Formula; Space group; System; Theory; Remark; Total spin moment m_s of the cell [μB]; Largest single-site spin moment (m_max) [μB]
In3Ga5N8; Pm; neutral V_In (site 2 of 3), 32-atom cell; PBEsol; doubtful: the moment doesn't fit the electron count, so bands are partly filled on this k-mesh; 2.899; 0.531
In2Al5P3As4; R3m; Sn_P (next to 4 Al), 1 in 9; r2SCAN; -; 1; 0.163
FrNa2P; Pmmn; C_P, 1 in 8; PBEsol; -; 1.074; 0.780
BaSi2TeO8; C2/m; Al_Si, 1 in 6; PBEsol; -; 1; 0.552
Be4CoAl; F-43m; neutral V_Co, 48-atom cell; HSE03; -; 1; 0.311
KCdN3O6; R3; Sr_K, 1 in 4; r2SCAN; -; 1; 0.078
SiO2 (silica); Ama2; H_O (site 1 of 3), 1 in 32; PBEsol; -; 1; 0.094
Ga2S2Te; I4_1md; Ti_Ga, 1 in 12; N12; -; 1.001; 0.749